Calculated properties

Q: What does r2SCAN+rVV10 give for a full inhibitor layer of acetic acid (bound by AcOH → C2H3O2* + H*) on clean C54-TiSi$_{2}$(001) (in-plane cell area 1.57 nm², areal density of 3.2 molecules/nm²) (remark: the slab has a lower form)?
A: The mean C-Si bond length to the surface is 1.97 angstrom, the mean O-Ti bond length to the surface is 2.03 angstrom, the mean O-Si bond length to the surface is 1.77 angstrom, the mean Bader charge of the largest adsorbed fragment of a molecule is -1.82 e and the dipole moment change per cell with respect to the uninhibited surface (positive end outward = positive) is 0.09 e Å.